monoclinic ScBi3Ru2O9 [C2/m] by PBEsol -> atomic volume 12.8 A^3/atom
orthorhombic CuCoCl3 [Cmc2_1] by r2SCAN+D3(BJ) -> atomic volume 20.9 A^3/atom